DFT results

the aqueous cleavage of the Ge-H bond of Ge(SiH3)F2-H (a cluster model of SiGe) by OH⁻, 3 further explicit waters, etchant at 1 mol/L, associative path | ωB97M-V/SMD//B3LYP-D4 (remark: this method missed its lab check) | E_el(INT1, adduct) − E_el(separated reactants): -123.7 kJ mol⁻¹ | electronic energy change from the isolated reactants to the second intermediate (bond cleaved, center bearing a new group): 13.4 kJ mol⁻¹ | TS3 electronic energy (H transfer, vs. free reactants): 18.2 kJ mol⁻¹ | E_el(product complex) − E_el(separated reactants): -126.6 kJ mol⁻¹